Simulation summary

Task: estimate the DFT-r2SCAN result for the (3-1-21) facet of Cs6Ba2CaI12 (cesium barium calcium iodide) [R-3, #148].
Answer: specific surface energy 0.14 J/m²

Task: estimate the DFT-r2SCAN result for the (011) surface of RbLi(NO3)2 [P212121].
Answer: specific surface energy 0.21 J/m²

Task: estimate the DFT-r2SCAN result for the (110) surface of MgZnTe2 [I-42d].
Answer: specific surface energy 0.34 J/m²

Q: What does DFT-r2SCAN give for the (110) surface of K3Sr5Nb4V4O24 [C2] (remark: may be polar)?
A: The specific surface energy is 1.07 J/m².

Task: estimate the DFT-r2SCAN result for the (100) facet of V6Fe12Ga5Ge (vanadium iron gallium germanide) [Pmmm, #47].
Answer: specific surface energy 2.15 J/m²

Q: What does DFT-r2SCAN give for the (111) facet of Cs2MgGe4 (cesium magnesium germanide) [F-43m, #216] (remark: may be polar)?
A: The specific surface energy is 0.37 J/m².

Task: estimate the DFT-r2SCAN result for the (001) facet of TaMnAl intermetallic [Cmcm, #63].
Answer: specific surface energy 2.47 J/m²

Q: What does r2SCAN+rVV10 give for the (10-14) facet of Li3In3Sn5 intermetallic [R3m, #160]?
A: The specific surface energy is 0.65 J/m².

Task: estimate the r2SCAN+rVV10 result for the (101) surface of Hg3BeSe4 [I-42m].
Answer: specific surface energy 0.43 J/m²

Q: What does DFT-r2SCAN give for the (111) facet of Sr2Os2O7 (strontium osmium oxide) [Fd-3m, #227] (remark: may be polar)?
A: The specific surface energy is 1.12 J/m².

Task: estimate the DFT-r2SCAN result for the (01-1) facet of dibarium ferrite (Ba2Fe2O5) [P1, #1].
Answer: specific surface energy 0.82 J/m²

Task: estimate the DFT-r2SCAN result for the (116) facet of Mn4NiIr2Ga intermetallic [I-4m2, #119].
Answer: specific surface energy 1.99 J/m²